When Mo_Fe in Heusler AlFe2Mn (1 in 16) is calculated with r2SCAN (remark: not the ground state; doubtful), the substitution energy is 0.21 eV.

We ran r2SCAN on As_Si in 3R-CaSi2 (1 in 32) and found that its lattice constant a is 3.834 Å, its lattice constant c is 15.85 Å, its mean distance from the doped site to its 3 nearest neighbours is 2.477 Å and its change in volume per atom is -0.045 %.

When V_Cd (q = 0) in Cd2AgCCl (Pm, monoclinic) (30-atom cell, from the pure elements) is calculated with PET-OMat-S (machine-learned potential), the defect formation energy is 1.46 eV.

When HgCd2S3 (I-4m2, tetragonal) (under +1% of biaxial strain in the (001) plane) is calculated with r2SCAN, the calculated widest gap near the Fermi level is 0.888 eV and the calculated gap between filled and empty levels is 0.888 eV.

We ran SevenNet-0 (machine-learned potential) on Al2In4ScYN8 (Fmm2, orthorhombic) and found that its energy of formation is -0.53 eV/atom.

When a MgNaAs(100) slab (P4/nmm, tetragonal) (10.9 Å film) is calculated with rev-vdW-DF2, the ionization energy is 4.38 eV.

When Ba_K in Ta2LiKO6 (R3, rhombohedral) (1 in 4) is calculated with PBEsol (remark: doubtful), the change in volume per atom is 2.485 %.

We ran PBE on Bi substituting for Si in CoNi3Si8 (Pm-3m) (1 in 16) and found that its lattice constant a is 5.515 Å, its mean distance from the doped site to its 4 nearest neighbours is 2.526 Å and its change in volume per atom is 6.232 %.

When ordered Zr0.5Ti0.5S2 (P21212, orthorhombic) is calculated with SevenNet-l3i5 (machine-learned potential), the energy of formation is -1.27 eV/atom.

We ran optB86b-vdW on Mo2W2TaN5 (P-6m2, hexagonal) and found that its density of states within about 0.4 eV of the Fermi level is 0.502 states/eV per atom.

When AlIn2Cu3O6 (C2/m, monoclinic) is calculated with PBE, the volume is 12.8 Å³/atom.

We ran BLYP on W_Mo (q = 0) in a sheet of ordered W0.5Mo0.5S2 (36-atom cell, from the pure elements) (remark: doubtful: it includes the strain energy of another functional's geometry) and found that its defect formation energy is 0.19 eV.

When PdNi (C2/m) is calculated with r2SCAN, the density of states within about 0.4 eV of the Fermi level is 0.991 states/eV per atom, the spin polarisation near the Fermi level is -67.22 % and the largest spin moment on one atom is 0.987 μB.

When In substituting for Cd (site 2 of 2) in Cd2SeSO8 (Pm) (1 in 4) is calculated with PBE (remark: doubtful), the substitution energy is 0.55 eV.

When Bi substituting for Si (site 2 of 2) in SnSi2Ge3 (P3m1) (1 in 8) is calculated with vdW-DF2, the density of states within about 0.4 eV of the Fermi level is 0.143 states/eV per atom.

We ran PBE+D3(BJ) on InGaS2 (R3m) and found that its volume is 23.7 Å³/atom.